Calculations on Mg4GeSiO8 (P3m1) (+1.6% uniaxial strain parallel to [0001]) with DFT (PBEsol) yield an electron effective mass m* of 0.40 m₀.

Calculations on HfZrO4 (Pc) with DFT (PBE) yield an electron effective mass m* of 2.03 m₀.

Calculations on Zn6CdO7 (Imm2) with DFT-LDA yield an electron effective mass m* of 0.12 m₀.

With DFT (PBE), we obtain for HgBa2B2O6 (R-3m) (under 2.5 GPa pressure) an electron effective mass m* of 0.40 m₀.

With GFN1-xTB (tight binding), we obtain for SnSi4C5 (R3m) an electron effective mass m* of 0.60 m₀.

Calculations on Pb2Cs2Cl3Br3 (Pmmm) (+0.8% uniaxial strain parallel to [010]) with DFT (PBEsol) yield an electron effective mass m* of 0.20 m₀.

Calculations on YScAlN3 (Amm2) with r2SCAN meta-GGA yield an electron effective mass m* of 0.35 m₀.

With DFT (PBE), we obtain for Ca4P2O (I4/mmm) (+0.75% biaxial strain in the (110) plane) an electron effective mass m* of 0.28 m₀.

With DFT (PBE), we obtain for HfGe2SiO8 (Cmmm) (+2.4% uniaxial strain parallel to [010]) an electron effective mass m* of 0.33 m₀.

Calculations on SnGeSi2O8 (Cmm2) ((001) biaxial strain, ε = -3%) with LAK yield an electron effective mass m* of 0.35 m₀.

With DFT (PBE), we obtain for YSi2NbO8 (I-4m2) (remark: doubtful) an electron effective mass m* of 2.35 m₀.

With DFT-LDA, we obtain for 1T-HfS2 (P-3m1) (+2% uniaxial strain along [1-100], other dimensions held) (remark: doubtful) an electron effective mass m* of 0.54 m₀.

With DFT (PBEsol), we obtain for Bi2Co2TiZr (P-4m2) (remark: doubtful) an electron effective mass m* of 1.87 m₀.

With DFT-LDA, we obtain for PbCu2O2 (C2/c) ((010) biaxial strain, ε = -1.5%) an electron effective mass m* of 0.38 m₀.

Calculations on ZnMgTe2 (P-4m2) (ε_biax = +2.4% in the (110) plane, all other strains zero) with PBE+D3(BJ) yield an electron effective mass m* of 0.12 m₀.

Calculations on Hf2ZrTiO8 (P2/m) with r2SCAN meta-GGA yield an electron effective mass m* of 1.64 m₀.